First-principles data

free-standing (111) slab of polar orthorhombic (Pca21) ZrO2 with 6 cation layers, polar axis c, with 1 × (OH⁻ added on the positive face and H⁺ added on the negative face), doped with 1 Ti for Zr per 46 Å² cell, dopants in the outermost cation layer at the polarization's negative face
functional: r²SCAN+rVV10
remark: not checked against measurements
mean change on doping in the bond vectors of cation layer 1 (counted from the polarization's positive face): 0.00 Å
mean change on doping in the bond vectors of cation layer 2 (counted from the polarization's positive face): 0.00 Å
mean change on doping in the bond vectors of cation layer 3 (counted from the polarization's positive face): 0.00 Å
mean change on doping in the bond vectors of cation layer 4 (counted from the polarization's positive face): 0.01 Å
mean change on doping in the bond vectors of cation layer 5 (counted from the polarization's positive face): 0.02 Å
mean change on doping in the bond vectors of cation layer 6 (counted from the polarization's positive face): 0.11 Å